Computed values

According to HISS+SOC, TaN [P-62m] (+1.6% biaxial strain in the (0001) plane) has an average DOS within approximately ±0.2 eV of the Fermi level of 0.063 states/eV per atom, an elastic strain energy of 13.71 meV/atom and an average in-plane stress (σxx + σyy)/2 (tensile > 0) of 12.06 GPa.
At the GGA-PBEsol level, Y2InGe [Amm2] shows an average DOS within approximately ±0.2 eV of the Fermi level of 0.686 states/eV per atom, an average electron speed at the Fermi level of 3.493 10⁵ m/s, a GH of 46.65 GPa, a Young's modulus E in the Hill approximation of 115.8 GPa, an unscreened plasma energy averaged over polarisation directions of 3.290 eV and a direction-averaged ρλ of 17.97 10⁻¹⁶ Ω m².
At the HSE06 level, ScIrPdIn [I-4m2] shows an average DOS within approximately ±0.2 eV of the Fermi level of 0.276 states/eV per atom and an average electron speed at the Fermi level of 7.582 10⁵ m/s.
According to revTPSS, W₂IrNi [P4/mmm] (on the lattice of W2IrRh) has an average DOS within approximately ±0.2 eV of the Fermi level of 0.868 states/eV per atom and an average electron speed at the Fermi level of 3.923 10⁵ m/s.